Calculated properties

| Compound | Space group | Case | Theory | Result | observed |
|---|---|---|---|---|---|
| hexagonal delafossite YCuO$_2$ | - | +0.8% biaxial strain in the (10-10) plane | PET-OMat-S (machine-learned potential) | V/N 15.7 Å3/atom | - |
| Ta3Ru | Immm | - | DFT-PBEsol | electron-phonon coupling strength λ 0.368; electron mean free path at 300 K 10.21 nm | - |
| CaY3 | P-6m2 | - | OFR2 | density of states N(E) averaged over approximately E$_F$ ± 0.2 eV 1.825 states/eV per atom; average Fermi velocity 1.444 10⁵ m/s | - |
| Gd2S3-type yttrium(III) oxide | - | - | DFT (r2SCAN) | calculated band-gap energy 3.30 eV | Y2O3 (Ia-3): band gap = 5.6 eV (approximate value) |